DFT results

trigonal magnesium antimonide, (0001) in-plane biaxial strain of -0.75%
functional: MACE-MPA-0+D3(BJ) (machine-learned potential)
E_strained − E_unstrained: 0.789 meV atom⁻¹
average in-plane normal stress (+ tensile, − compressive): -0.674 GPa

trigonal ZrTiS2Se2 (P3m1), (0001) in-plane biaxial strain of -3%
functional: PBE+D3(BJ)
E_strained − E_unstrained: 17.20 meV atom⁻¹
average in-plane normal stress (+ tensile, − compressive): -4.297 GPa

FeB (Pnma), +0.5% uniaxial strain along [001]
functional: MACE-MPA-0 (machine-learned potential)
E_strained − E_unstrained: 0.221 meV atom⁻¹
σ_uniaxial (tensile > 0): 1.809 GPa

B4N3P (Pmm2), +1.2% uniaxial strain along [010]
functional: PET-MAD-S 1.6 (machine-learned potential)
E_strained − E_unstrained: 1.926 meV atom⁻¹
σ_uniaxial (tensile > 0): 7.074 GPa

trigonal Ga3Al2InN3P3 (P31m), (11-20) in-plane biaxial strain of +1.5%
functional: PET-MAD-S 1.6 (machine-learned potential)
E_strained − E_unstrained: 5.368 meV atom⁻¹
average in-plane normal stress (+ tensile, − compressive): 3.511 GPa

Ir2Pd2GeSi (P3m1), +0.5% biaxial strain in the (10-10) plane
functional: MACE-MPA-0 (machine-learned potential)
E_strained − E_unstrained: 0.366 meV atom⁻¹
average in-plane normal stress (+ tensile, − compressive): 0.779 GPa

GeSi2O6 (C222), +3.6% biaxial strain in the (100) plane
functional: rigid-ion Morse (force field)
E_strained − E_unstrained: 23.25 meV atom⁻¹
average in-plane normal stress (+ tensile, − compressive): 6.959 GPa

NbMoO5 (Amm2), -2.4% biaxial strain in the (001) plane
functional: PET-OMat-S (machine-learned potential)
E_strained − E_unstrained: 19.41 meV atom⁻¹
average in-plane normal stress (+ tensile, − compressive): -9.545 GPa

6H-barium titanate, +2% strain along the [1-100] axis, no transverse cell relaxation
functional: rigid-ion Morse (force field)
E_strained − E_unstrained: 3.869 meV atom⁻¹
σ_uniaxial (tensile > 0): 4.522 GPa

CoAgCuAl (I-4m2), +2% biaxial strain in the (001) plane
functional: PET-OMat-S (machine-learned potential)
E_strained − E_unstrained: 4.419 meV atom⁻¹
average in-plane normal stress (+ tensile, − compressive): 2.019 GPa

tetragonal MnFe3Ni12 (P4/mmm), (001) in-plane biaxial strain of -0.8%
functional: MEAM (force field)
E_strained − E_unstrained: 1.243 meV atom⁻¹
average in-plane normal stress (+ tensile, − compressive): -2.241 GPa

rhombohedral In2AsSb (R3m), under uniaxial strain of -1% in the [1-100] direction
functional: GGA-PBE
E_strained − E_unstrained: 0.459 meV atom⁻¹
σ_uniaxial (tensile > 0): -0.483 GPa

rhombohedral Sn2GeSi (R3m), under uniaxial strain of -2% in the [0001] direction
functional: GFN1-xTB (tight binding)
E_strained − E_unstrained: 2.734 meV atom⁻¹
σ_uniaxial (tensile > 0): -1.458 GPa

alpha-magnesium sulfate, shear strain of +1.8% between the [010] and [100] directions
functional: GGA-PBE
E_strained − E_unstrained: 0.495 meV atom⁻¹
shear stress: 0.760 GPa

elpasolite Cs2LiYCl6 (Fm-3m), -1% uniaxial strain along [110]
functional: optB88-vdW
E_strained − E_unstrained: 0.345 meV atom⁻¹
σ_uniaxial (tensile > 0): -0.390 GPa

thiospinel nickel cobalt sulfide, under uniaxial strain of +3% in the [001] direction
functional: PET-OMat-S (machine-learned potential)
E_strained − E_unstrained: 5.688 meV atom⁻¹
σ_uniaxial (tensile > 0): 4.412 GPa